Crystal, Space group, Case, Theory, Remark, ²⁹Si Fermi contact term [MHz], ²⁹Si dipolar hyperfine coupling T (A∥ = a_iso + 2T) [MHz]
3C-SiC, F-43m, "Al on Si's site next to a vacancy of C, 3C polytype, charge 0, spin 1/2, about Cs symmetry, nucleus: Si with 3 C at 1.86 to 1.91 Å, 3.22 Å from the atom with the most spin, mean of 2 alike", DD-PBE0 on HSE06 geometries, the isotropic part lacks core polarization, -83.8, -10.1
silicon, -, "beryllium substitutional, charge -1, spin 1/2, about Cs symmetry, nucleus: Si with 1 Be at 2.33 Å and 3 Si at 2.35 to 2.36 Å, with the most spin", PBEsol on HSE06 geometries, probably depends on the cell's size; the isotropic part lacks core polarization, -59.7, -15.0
beta-silicon nitride, -, "palladium on the silicon site, charge -1, spin 3/2, about Cs symmetry, nucleus: Si with 4 N at 1.68 to 1.75 Å, 2.96 Å from the atom with the most spin", r2SCAN on HSE06 geometries, the ground state is unsure; the isotropic part lacks core polarization, 2.55, 0.39
hafnium silicate, I4₁/amd, "antisite silicon on the hafnium sublattice adjacent to antisite silicon on the hafnium sublattice, charge +2, spin 1, about C1 symmetry, nucleus: Si with 4 O at 1.60 to 1.70 Å, 1.7 Å from the atom with the most spin", HSE06, the isotropic part lacks core polarization, 16.5, -0.47